{"formula": "Rb2ZrI3Br3", "sg": "R3m", "case": "1/1 superlattice", "xc": "HSE06 hybrid DFT", "formation energy per atom [eV per atom]": -1.64}